Calculated properties

According to PBEsol on r²SCAN+rVV10 geometries, a freestanding HfO2 membrane with (100) faces and 6 cation layers, derived from the polar oIII polymorph (Pca2_1) (polar along c, both faces bare) (remark: not checked against measurements) has an E_surf (mean of both faces) of 1.63 J/m2, a relative energy ΔE referenced to monoclinic P21/c bulk of 489.2 meV per cation, a ΔE_bulk of the parent phase relative to the m-phase (P21/c) of 60.0 meV per cation and a magnitude of the vacuum-level offset between the two faces of 0.00 eV. According to r²SCAN on r²SCAN+rVV10 geometries, a free-standing (001) film of 8 cation layers cut from monoclinic (P21/c) ZrO2 (bare) (remark: not checked against measurements) has an E_surf (mean of both faces) of 1.58 J/m2, a relative energy ΔE referenced to monoclinic P21/c bulk of 331.7 meV per cation and a magnitude of the vacuum-level offset between the two faces of 0.00 eV. According to r²SCAN on r²SCAN+rVV10 geometries, a freestanding Hf0.5Zr0.5O2 membrane with (010) faces and 8 cation layers, derived from the polar oIII polymorph (Pca2_1) (Ps along c, interleaved Hf and Zr atomic layers, nothing adsorbed) (remark: not checked against measurements) has an E_surf (mean of both faces) of 1.96 J/m2, a relative energy ΔE referenced to monoclinic P21/c bulk of 461.2 meV per cation, a ΔE_bulk of the parent phase relative to the m-phase (P21/c) of 54.6 meV per cation and a magnitude of the vacuum-level offset between the two faces of 0.00 eV.